First-principles data

Task: estimate the GGA-PBEsol result for monoclinic Ti3Se4 in C2/m (+3% shear strain between [001] and [010]).
Answer: near-Fermi-level density of states (DOS, window half-width ≈ 0.2 eV) 0.842 states/eV per atom, max. atomic spin moment m_s 0.000 μB, ΔE vs. the undeformed cell 2.653 meV per atom and shearing stress 1.518 GPa

Task: estimate the LDA result for AuScO2 in P4mm.
Answer: near-Fermi-level density of states (DOS, window half-width ≈ 0.2 eV) 0.395 states/eV per atom and ⟨v_F⟩ 2.221 10⁵ m/s

Q: What does LDA give for L10 AuCu?
A: The near-Fermi-level density of states (DOS, window half-width ≈ 0.2 eV) is 0.302 states/eV per atom and the ⟨v_F⟩ is 10.72 10⁵ m/s.

Task: estimate the r²SCAN result for orthorhombic Au3In in Cmmm (remark: doubtful).
Answer: near-Fermi-level density of states (DOS, window half-width ≈ 0.2 eV) 0.231 states/eV per atom and ⟨v_F⟩ 13.06 10⁵ m/s

Task: estimate the GGA-PBEsol result for bcc Ag.
Answer: near-Fermi-level density of states (DOS, window half-width ≈ 0.2 eV) 0.279 states/eV per atom and ⟨v_F⟩ 13.76 10⁵ m/s

Q: What does optB88-vdW give for rhombohedral ReIrCu2N6 in R-3 (at 8 GPa)?
A: The near-Fermi-level density of states (DOS, window half-width ≈ 0.2 eV) is 0.582 states/eV per atom.

Task: estimate the LDA result for tetragonal MgNbC2 in P4/mmm.
Answer: near-Fermi-level density of states (DOS, window half-width ≈ 0.2 eV) 0.485 states/eV per atom and ⟨v_F⟩ 4.617 10⁵ m/s

Task: estimate the GGA-PBEsol result for rhombohedral Ti3HfCN3 in R3m (+4.5% biaxial strain in the (0001) plane).
Answer: near-Fermi-level density of states (DOS, window half-width ≈ 0.2 eV) 0.371 states/eV per atom, ΔE vs. the undeformed cell 63.06 meV per atom and average in-plane stress (σ_xx + σ_yy)/2 (tensile > 0) 21.06 GPa

Q: What does PW91 give for cubic NiPtCuAl in F-43m?
A: The near-Fermi-level density of states (DOS, window half-width ≈ 0.2 eV) is 0.506 states/eV per atom and the ⟨v_F⟩ is 6.359 10⁵ m/s.

Q: What does SCAN give for Pt2Ni2GeSi3 in Pm (+1.6% biaxial strain in the (001) plane)?
A: The near-Fermi-level density of states (DOS, window half-width ≈ 0.2 eV) is 0.300 states/eV per atom.

Task: estimate the r²SCAN result for rhombohedral Pb3ZnTe4 in R-3m (at 6 GPa) (remark: doubtful).
Answer: near-Fermi-level density of states (DOS, window half-width ≈ 0.2 eV) 0.048 states/eV per atom

Task: estimate the GGA-PBE result for SnTiC2 in R-3m (-2.4% biaxial strain in the (0001) plane).
Answer: near-Fermi-level density of states (DOS, window half-width ≈ 0.2 eV) 0.250 states/eV per atom, ⟨v_F⟩ 5.314 10⁵ m/s, ΔE vs. the undeformed cell 19.54 meV per atom and average in-plane stress (σ_xx + σ_yy)/2 (tensile > 0) -10.98 GPa

Q: What does GGA-PBE give for hexagonal MoReTe4 in P-6m2?
A: The near-Fermi-level density of states (DOS, window half-width ≈ 0.2 eV) is 0.520 states/eV per atom, the near-E_F spin polarization is 35.45 % and the max. atomic spin moment m_s is 0.620 μB.

Q: What does LDA give for tetragonal Si3C in P-4m2 (+2.4% biaxial strain in the (001) plane)?
A: The near-Fermi-level density of states (DOS, window half-width ≈ 0.2 eV) is 0.097 states/eV per atom and the average in-plane stress (σ_xx + σ_yy)/2 (tensile > 0) is 5.045 GPa.

Task: estimate the GGA-PBE result for fcc In.
Answer: near-Fermi-level density of states (DOS, window half-width ≈ 0.2 eV) 0.478 states/eV per atom, ⟨v_F⟩ 13.81 10⁵ m/s, G_H 3.03 GPa, Hill-averaged Young's modulus 8.82 GPa, single-crystal elastic constant C11 35.90 GPa and single-crystal elastic constant C12 35.07 GPa
Experimentally, In (A6, I4/mmm) has a shear modulus of 3.68 GPa. Experimentally, In (I4/mmm) has a Young's modulus of 10.8 GPa (in tension).

Q: What does r²SCAN give for tetragonal SrMn2BiO6 in I4mm?
A: The near-Fermi-level density of states (DOS, window half-width ≈ 0.2 eV) is 0.110 states/eV per atom, the near-E_F spin polarization is 100 % and the max. atomic spin moment m_s is 2.946 μB.

Task: estimate the optB88-vdW result for hexagonal MoVS4 in P-6m2 (on the lattice of MoVSe4) (remark: doubtful: the average over energy may be far from the value at the Fermi level itself, and can even change the other way).
Answer: near-Fermi-level density of states (DOS, window half-width ≈ 0.2 eV) 0.234 states/eV per atom

Task: estimate the GGA-PBE result for hexagonal FeBC in P63mc (+0.5% biaxial strain in the (11-20) plane).
Answer: near-Fermi-level density of states (DOS, window half-width ≈ 0.2 eV) 0.412 states/eV per atom, near-E_F spin polarization -27.04 %, max. atomic spin moment m_s 2.553 μB, ΔE vs. the undeformed cell 0.429 meV per atom and average in-plane stress (σ_xx + σ_yy)/2 (tensile > 0) 2.167 GPa

Task: estimate the rVV10 result for hexagonal SbTaS4 in P-6m2.
Answer: near-Fermi-level density of states (DOS, window half-width ≈ 0.2 eV) 0.638 states/eV per atom, G_H 18.61 GPa, Hill-averaged Young's modulus 49.12 GPa, single-crystal elastic constant C11 139.8 GPa, single-crystal elastic constant C12 46.44 GPa and single-crystal elastic constant C13 14.69 GPa

Q: What does GGA-PBEsol give for rhombohedral TaAsCl in R3m (at 1 GPa)?
A: The near-Fermi-level density of states (DOS, window half-width ≈ 0.2 eV) is 0.466 states/eV per atom.

Task: estimate the LDA result for bcc Fe in Im-3m.
Answer: near-Fermi-level density of states (DOS, window half-width ≈ 0.2 eV) 1.004 states/eV per atom, ⟨v_F⟩ 3.965 10⁵ m/s, near-E_F spin polarization 44.44 % and max. atomic spin moment m_s 2.162 μB
When Fe (Im-3m) is measured, the ordered moment is 2.18 μB (for Fe, net of 3d and 4s parts, neutron diffraction).

Q: What does r²SCAN give for SrRu2GeO6 in P4/mmm (at 2 GPa) (remark: doubtful)?
A: The near-Fermi-level density of states (DOS, window half-width ≈ 0.2 eV) is 0.239 states/eV per atom and the max. atomic spin moment m_s is 1.029 μB.

Q: What does LDA give for hexagonal ordered Ta0.5Nb0.5S2 in P-6m2 (+2.4% biaxial strain in the (0001) plane)?
A: The near-Fermi-level density of states (DOS, window half-width ≈ 0.2 eV) is 0.936 states/eV per atom.

Task: estimate the r2SCAN+SOC result for tetragonal SrZnOsO4 in I4mm (at 1.5 GPa).
Answer: near-Fermi-level density of states (DOS, window half-width ≈ 0.2 eV) 0.396 states/eV per atom

Task: estimate the LDA (VWN) result for WSiC2 in P3m1 (+0.75% biaxial strain in the (0001) plane).
Answer: near-Fermi-level density of states (DOS, window half-width ≈ 0.2 eV) 0.259 states/eV per atom and ⟨v_F⟩ 4.634 10⁵ m/s

Q: What does LDA (VWN) give for monoclinic MoTiCr2N4 in P2/m?
A: The near-Fermi-level density of states (DOS, window half-width ≈ 0.2 eV) is 0.573 states/eV per atom, the near-E_F spin polarization is 14.01 % and the max. atomic spin moment m_s is 2.017 μB.

Q: What does r2SCAN+D3(BJ) give for monoclinic Cu2In3 in C2/m (at 7.5 GPa)?
A: The near-Fermi-level density of states (DOS, window half-width ≈ 0.2 eV) is 0.306 states/eV per atom.

Q: What does GGA-PBE give for orthorhombic Pt3Zn3Sn2 in Pmm2 (+2% biaxial strain in the (010) plane)?
A: The near-Fermi-level density of states (DOS, window half-width ≈ 0.2 eV) is 0.365 states/eV per atom and the average in-plane stress (σ_xx + σ_yy)/2 (tensile > 0) is 2.625 GPa.

Q: What does PBE+D3 give for orthorhombic CuPS2 in Amm2?
A: The near-Fermi-level density of states (DOS, window half-width ≈ 0.2 eV) is 0.318 states/eV per atom and the ⟨v_F⟩ is 5.052 10⁵ m/s.

Q: What does r²SCAN give for rhombohedral Mg in R-3m?
A: The near-Fermi-level density of states (DOS, window half-width ≈ 0.2 eV) is 0.353 states/eV per atom.

Task: estimate the rSCAN result for trigonal GaAlNAs in P3m1 (-1% biaxial strain in the (0001) plane).
Answer: near-Fermi-level density of states (DOS, window half-width ≈ 0.2 eV) 0.095 states/eV per atom

Task: estimate the GGA-PBE result for MnPtTe2 in Pmma (+2% uniaxial strain along [100], other dimensions held).
Answer: near-Fermi-level density of states (DOS, window half-width ≈ 0.2 eV) 0.670 states/eV per atom, near-E_F spin polarization -18.19 % and max. atomic spin moment m_s 3.157 μB